Computed values

| compound | theory | remark | result |
|---|---|---|---|
| P on S's site in free-standing monolayer 1T-ZrS2 | rev-vdW-DF2 | a carrier spreads over the cell; a lower bound, as the guest's own compounds aren't counted; not checked against measurements | neutral formation energy, Zr-rich, with P from black P 0.49 eV; neutral formation energy, S-rich, with P from black P 2.84 eV |
| substrate-free 1L 2H-MoSe2 with one Y adatom | rev-vdW-DF2 | the same atoms are lower as another defect; not checked against measurements | neutral defect formation energy (hcp yttrium reference) 2.15 eV |
| substitutional defect P_S in an unsupported 2H-MoS2 sheet one monolayer thick | HSE06 | a lower bound, as the guest's own compounds aren't counted; not checked against measurements | neutral formation energy, Mo-rich, with P from black P 0.62 eV; neutral formation energy, S-rich, with P from black P 2.08 eV |
| As substituting for N in free-standing single-layer h-BN | r2SCAN+rVV10 | depends on the cell's size; not checked against measurements | formation energy when neutral (from solid As and N2 gas) 4.95 eV |